Simulation summary

transition-state theory on RPBE//r2SCAN+rVV10 run on (101) surface of α-cristobalite SiO2 with a single-silanol density of 4.9 nm⁻², etch step (*O)3Si(CF3) + HCl(g) → (*O)3SiCl + CHF3(g) (HCl replacing CF3), 1.63 nm² surface cell (remark: r2SCAN+rVV10 missed its lab check on barriers) finished: log10 of the rate of crossing the barrier in s⁻¹ (from the gas at 1 Torr, per free site, 25 °C) = -43.6, log10 of the rate of crossing the barrier in s⁻¹ (from the gas at 1 Torr, per free site, 250 °C) = -23.6, log10 of the rate of crossing the barrier in s⁻¹ (from the gas at 1 Torr, per free site, 600 °C) = -12.8
HSE06 on r2SCAN geometries run on amorphous InGaZnO4 (cooled at 3 K/ps), Ga atom (neighbours O at 1.90, 1.93, 1.94, 1.98 and 1.98 Å; H at 2.11 Å; nearest metal Ga at 2.98 Å; 2.11 Å from the defect) at interstitial H (charge 0; as H on metal; nearest metals Zn at 1.7 Å, Ga at 2.1 Å, Ga at 2.6 Å, In at 2.9 Å and In at 3.3 Å) (remark: a learned potential made the glass; the structure isn't a minimum in HSE06; this method's Ga and In couplings were 30 to 70% too small in two measured radicals; the isotropic part lacks core polarization; this form is never the stable one in HSE06) finished: isotropic ⁶⁹Ga hyperfine coupling = -80.1 MHz, principal ⁶⁹Ga hyperfine value (smallest in size) = -68.7 MHz, principal ⁶⁹Ga hyperfine value (middle in size) = -85.5 MHz, principal ⁶⁹Ga hyperfine value (largest in size) = -86.1 MHz